Simulation summary

| Crystal | Symmetry | System | Method | Remark | Result |
|---|---|---|---|---|---|
| self-trapped hole center in the peroxide configuration (q = +2) in a low-density (4.75 g/cm³) a-InGaZnO4 model | - | Fermi level at the conduction band minimum, against the perfect film | DFT-r2SCAN | a learned potential made the glass; not checked against measurements, and a related check on crystals missed | standard deviation over sites at the top of the valence band of the formation energy (charge +2) 0.20 eV |
| CH3NC(CH2)NCH3 on the Si-terminated (111) surface of CoSi2 precovered with 5.4 Cl/nm² | - | 1.12 nm² of surface per periodic cell | rev-vdW-DF2 | the surface itself rearranges; the layer has a lower arrangement that the search missed | minimum bond length from adsorbed-species carbon to surface silicon 1.89 Å; minimum bond length from adsorbed-species carbon to surface cobalt 2.13 Å; minimum bond length from adsorbed-species nitrogen to surface silicon 1.72 Å; d_C–C of the adsorbed species 1.55 Å; carbon–nitrogen bond length in the adsorbate 1.46 Å |
| (2×1)-reconstructed Si(100) surface with each dimer atom capped by one Cl | - | C atom (in C4H10AlO; bonded to 3 H and C; one of 2 alike) of reacted AlMe2(OiPr) (split into C4H10AlClO (with Cl from the slab, with no bond to the surface) and CH3 (on Si)), surface concentration Γ = 0.85 nm⁻² | r2SCAN ΔSCF on r2SCAN+rVV10 geometries | not checked against measurements; other products may be lower | carbon 1s core-electron binding energy shift (ΔCEBE) relative to C bonded to 3 H and one C in gaseous (CH3)2AlOCH(CH3)2 -0.86 eV; initial-state part of the C 1s shift (relative to C bonded to 3 H and C in gaseous AlMe2(OiPr)) 0.22 eV; final-state (screening) part of the C 1s shift (relative to C bonded to 3 H and C in gaseous AlMe2(OiPr)) -1.08 eV |
| Al2Ti | Cmmm | stoichiometric composition, lattice parameter a smaller than b | PBEsol + transition-state theory with r2SCAN vibrations | the same calculation in r2SCAN missed its lab check on diffusion in compounds; a lower path may exist | -d ln D/d(1/kBT) at 300 °C, D being the net-transport (not tracer) diffusivity of Ti along a 3.80 eV; log10 of the mass-transport (non-tracer) diffusion coefficient of Ti along the a axis in cm²/s at 100 °C -51.8; log10 of the mass-transport (non-tracer) diffusion coefficient of Ti along the a axis in cm²/s at 300 °C -33.9; log10 of the mass-transport (non-tracer) diffusion coefficient of Ti along the a axis in cm²/s at 400 °C -29.0 |